First-principles data

normal-density amorphous SiO2 generated by bond switching, reaction Si-O + HBr → Si-Br + H-O of one molecule with one Si-O bond, breaking one 1.64 Å bond, chosen for its low saddle-point energy, between an attacked Si with 4 O ligands and a leaving O linking 2 Si at an angle of 113° | rev-vdW-DF2 on r2SCAN+rVV10 geometries (remark: the same calculation in r2SCAN+rVV10 missed its lab check on reaction energies; the glass is a bond-switching model) | reaction energy (from the free gas and the empty glass, negative if favourable) 0.55 eV
argutite (GeO2), N dopant on an O site adjacent to a F dopant on an O site, C2v-symmetric defect, net charge 0 | r²SCAN | mean distance from N to 3 Ge neighbours (for the defect's N) 1.821 Å | bond length F-Ge (the shortest at the defect) 1.971 Å | net spin moment 0 μB
SiH2I2 adsorbed on Si-terminated PtSi(011) (axes b < a < c) precovered with 15.8 Si per nm², 1.58 nm² cell | RPBE//rev-vdW-DF2 (remark: the same calculation in rev-vdW-DF2 missed its lab check on clean surfaces; the search may have missed a lower arrangement of the layer) | adsorption energy (negative if bound) 0.28 eV
monoclinic HfO2 [P21/c], N on O's site next to Y on Hf's site, in its lowest form at each charge | r²SCAN (remark: the supercell may bias an open shell's anisotropy; not checked against measurements) | slope of the formation energy with tensile biaxial strain in the (001) plane (charge +3, Fermi level at the valence band top) -143 meV/% | slope of the formation energy with tensile strain under uniaxial stress along [100] (charge +3, Fermi level at the valence band top) -73 meV/%